First-principles data

compound  space group  theory  remark  energy of mixing from TiS2 and HfS2 in the Fd-3m structure [meV/atom]
rhombohedral HfTi3S8  No. 166  r²SCAN  doubtful: the cell and its end members may not have kept one structure  8.301